DFT results

[HSE06 on r2SCAN geometries] InGaZnO4 (amorphous, low density, 5.53 g/cm³), O atom (bonded to 2 Ga and 1 Zn; 2.80 Å from the defect) at an O vacancy (charge 0; the missing O was bonded to 1 In, 2 Ga and 1 Zn; nearest metals Zn at 1.5 Å, Ga at 1.7 Å, Ga at 2.3 Å, In at 2.4 Å and Ga at 3.7 Å) (remark: such values missed their lab check; a learned potential made the glass): nuclear quadrupole coupling constant C_Q of ¹⁷O = 5.17 MHz
[RPBE//r2SCAN+rVV10] SiO2(101) surface in the α-cristobalite phase with a silanol number of 4.9 OH/nm² (single silanols), etch step (*O)3Si(CH3) + HCl(g) → (*O)2SiCl(CH3) + *OH (HCl breaking the Si-O back bond), A_cell = 1.63 nm² (remark: r2SCAN+rVV10 missed its lab check on barriers): E_act (adsorbed reactants → TS) = 1.89 eV, transition-state energy relative to the separated reactants = 1.79 eV, reverse barrier = 1.19 eV